| Formula | Space group | Method | Resistivity at 300 K [μΩ cm] |
|---|---|---|---|
| MgZr2H6 | P-3m1 | PBEsol | 28.7 |
| ZrSc3H4S2 | P3m1 | r2SCAN | 33.2 |
| MgHf5N6 | C2/m | r2SCAN | 21.9 |
| Co2DyB2 | I4/mmm | r2SCAN | 12.3 |
| TaSc3N4 | P6_3/mmc | PBEsol | 19.9 |
| AlZr3C3 | P6_3/mmc | r2SCAN | 28.5 |
| Sn4Cu4HfLu3 | P-43m | r2SCAN | 19.8 |
| Mg2Ca | Fd-3m | r2SCAN | 9.3 |
| In2Cu2Pd5 | Cmcm | PBEsol | 4.2 |
| Mg7Sc3N2 | R-3m | r2SCAN | 13.7 |
| Bi2NbHf | P4/nmm | r2SCAN | 16.3 |
| Ir3RuTm2 | P6_3/mmc | r2SCAN | 43.6 |
| AgAuZn2 | Fm-3m | r2SCAN | 6.5 |
| Sc2PdAg | Fm-3m | r2SCAN | 18.4 |
| ReZr8 | R-3 | r2SCAN | 140.1 |
| Cu2DyGe2 | I4/mmm | r2SCAN | 13.7 |
| Al4Cu9Sr | I4/mcm | r2SCAN | 20.4 |
| Ag9Ti4C3 | R-3m | r2SCAN | 11.1 |
| Zr5KN6 | P-3m1 | r2SCAN | 67.9 |
| HfTi5N6 | C2/m | r2SCAN | 23.1 |
| BiSn2Rh3 | P-62m | r2SCAN | 16.8 |
| Al4CuTi | I4/mmm | r2SCAN | 16.0 |
| LaC6O | P-3m1 | r2SCAN | 69.5 |
| Al5Cu4Ni | C2/m | r2SCAN | 5.5 |